Calculated properties

At the r2SCAN meta-GGA level, tetragonal Al2WO6 [P42/mnm] shows a net moment of 0.00 μB/atom. According to r2SCAN meta-GGA, rhombohedral Au3Ti8N6 [R3m] has a density of 8.78 g/cm³, an energy above competing phases of 29 meV/atom, a cohesive energy of 5.99 eV/atom and a states at Fermi level of 0.44 per eV per atom. According to r2SCAN meta-GGA, a (01-12)-oriented trigonal Ba6Ca4V6O25 surface [P-3] has a surface energy of 0.74 J/m2. At the r2SCAN meta-GGA level, a (01-11)-oriented trigonal Rh3Ge2 surface [P-3m1] shows a surface energy of 1.60 J/m2. According to r2SCAN+U+rVV10, NaTl23Cu7MoBr48 [P-1] (remark: the magnetic order is undecided) has a net moment of 0.04 μB/atom. At the r2SCAN meta-GGA level, monoclinic SbAsO4 [P21/m] shows a bulk modulus of 30 GPa. At the r2SCAN meta-GGA level, hexagonal BaBe3O4 [P6322] shows a shear modulus of 81 GPa and a Young's modulus of 205 GPa. According to r2SCAN+rVV10, orthorhombic KLiBa2Th4CO3F12 [Cmmm] has a shear modulus of 51 GPa and a Young's modulus of 131 GPa. At the r2SCAN+rVV10 level, triclinic V9Te8 [P1] shows a shear modulus of 31 GPa and a Young's modulus of 78 GPa. At the r2SCAN meta-GGA level, the (110) surface of chalcopyrite CdSnP2 [I-42d] shows a surface energy of 0.70 J/m2. At the HSE06 hybrid DFT level, Mg3In2Cl8 [R-3m] shows a computed band gap of 4.09 eV. According to r2SCAN+rVV10, trigonal Rb2TlPt3Ir3B7N7Te12 [P3] has a computed band gap of 0.21 eV.